Calculated properties

At the r2SCAN meta-GGA level, Ti$_{8}$C$_{2}$N$_{3}$ (C2/m, No. 12) shows a bulk modulus K of 192 GPa.
At the r2SCAN+rVV10 level, LaSn5 (P4/mmm) shows a bulk modulus K of 57 GPa.
According to r2SCAN meta-GGA, Chevrel phase InMo$_{6}$Se$_{8}$ has a bulk modulus K of 37 GPa.
According to r2SCAN meta-GGA, Sr$_{3}$Pt$_{4}$In$_{4}$ (Immm, No. 71) has a bulk modulus K of 79 GPa.
According to r2SCAN meta-GGA, SrCd2Ge2 (I4/mmm) has a bulk modulus K of 54 GPa.
According to r2SCAN+rVV10, BaAg3Te3 (Immm) has a bulk modulus K of 34 GPa.
At the r2SCAN+U level, YGa8V7O24 (P-3m1) shows a bulk modulus K of 212 GPa.
According to r2SCAN meta-GGA, Co14Cu (P42/mnm) has a bulk modulus K of 208 GPa.
At the r2SCAN+U level, MnCrF$_{5}$ (C2/c, No. 15) shows a bulk modulus K of 87 GPa.
According to r2SCAN+rVV10, YAl$_{3}$C$_{3}$ (P6$_{3}$/mmc, No. 194) has a bulk modulus K of 169 GPa.
At the r2SCAN meta-GGA level, ZrNi5B2 (P21/m) shows a bulk modulus K of 222 GPa.
At the r2SCAN meta-GGA level, NaSrHfSbO$_{6}$ (F$\bar{4}$3m, No. 216) shows a bulk modulus K of 179 GPa.
At the r2SCAN meta-GGA level, Li2LaCu4 (I4/mmm) shows a bulk modulus K of 64 GPa.
According to r2SCAN meta-GGA, trigonal V$_{6}$C$_{5}$ has a bulk modulus K of 250 GPa.
According to r2SCAN meta-GGA, CrSi35C36 (P3m1) has a bulk modulus K of 226 GPa.
At the r2SCAN+rVV10 level, CaMgTl (Pnma, No. 62) shows a bulk modulus K of 39 GPa.
At the r2SCAN meta-GGA level, Ba12Ru3WO28 (P-1) shows a bulk modulus K of 80 GPa.
According to r2SCAN meta-GGA, Ti$_{3}$O (P$\bar{3}$1c, No. 163) has a bulk modulus K of 166 GPa.
According to r2SCAN+rVV10, Bi4InSe5S2 (C2/m) has a bulk modulus K of 40 GPa.
At the r2SCAN meta-GGA level, anti-ThCr2Si2-type Gd$_{2}$BiO$_{2}$ shows a bulk modulus K of 73 GPa.
According to r2SCAN meta-GGA, ScNiGa (C2/m) has a bulk modulus K of 117 GPa.
According to r2SCAN+rVV10, Cs$_{2}$ZnSnTe$_{4}$ (I$\bar{4}$2m, No. 121) has a bulk modulus K of 20 GPa.
According to r2SCAN meta-GGA, V3Te2 (I4/mmm) has a bulk modulus K of 37 GPa.
According to r2SCAN+U, GdCuW2O8 (P-1) has a bulk modulus K of 119 GPa.